DD-RSH-CAM run on FeSi-type ruthenium monosilicide (P2₁3), interstitial Pt atom (Ptᵢ) finished: nearest-neighbor Pt-Si distance (charge state +1) = 2.17 Å, nearest-neighbor Pt-Si distance (charge state 0) = 2.17 Å, nearest-neighbor Pt-Si distance (charge state -1) = 2.17 Å, nearest-neighbor Pt-Si distance (charge state -2) = 2.17 Å